Ta3Nb [Fm-3m] by DFT-PBEsol → min. optical phonon freq. at Γ (imag. as negative) 128.2 cm⁻¹
Pd [Fm-3m] by DFT-PBEsol → compression modulus 205 GPa; vs lab value: bulk modulus 189 GPa (fcc)
Ag6GaBi [Pmm2], (001) biaxial strain, ε = -1.5% by DFT-PBE → mean density of states in a window of roughly ±0.2 eV centred on EF 0.305 states/eV per atom, average of the two in-plane principal stresses (tension taken as positive) -1.349 GPa
AuScI4 [C2/m] by PBE+D3(BJ) → mean atomic volume 34.8 Å³/atom